DFT results

crystal	symmetry	case	functional	remark	result
SmBiO$_{2}$Br$_{2}$	P4mm	1 + 1 superlattice	rev-vdW-DF2	doubtful: the average over energy may be far from the value at the Fermi level itself, and can even change the other way	density of states within about 0.4 eV of the Fermi energy 1.080 states/eV per atom
B$_{2}$SbP	Pmc2$_{1}$	-	HSE06	-	crystallographic density D$_{x}$ 5.020 g/cm3; mean nearest-neighbour distance 2.032 Å; lattice parameter along the a axis 3.411 Å; b lattice parameter 5.962 Å; c 5.671 Å; average distance d$_{avg}$ from Sb to the 4 nearest atoms 2.235 Å
PdRu	P-3m1	2 + 2 superlattice	GGA-PBEsol	-	mean atomic volume 14.0 Å³ per atom
AgAuIn$_{4}$	P-3m1	4 + 4 superlattice	HSE06	-	mean atomic volume 22.9 Å³ per atom